Calculated properties

Ag2AsS2 (space group Pc)
functional: r²SCAN
single-crystal elastic constant C11: 61.6 GPa
single-crystal elastic constant C12: 39.6 GPa
single-crystal elastic constant C13: 32.9 GPa
single-crystal elastic constant C22: 72.0 GPa
single-crystal elastic constant C23: 36.1 GPa
single-crystal elastic constant C33: 59.8 GPa